Q: What does MACE-MPA-0 (machine-learned potential) give for HfNbMn2 (P4/mmm) (remark: without LO-TO splitting)?
A: The top zone-centre optical mode is 242 cm-1.